Simulation summary

formula; space group; system; theory; calculated band gap [eV]
MgZn2SeTe2; Imm2; -; LDA; 1.04
La2AgAuIn2Ga4; C2; +0.8% biaxial strain parallel to (001); r²SCAN; 0.00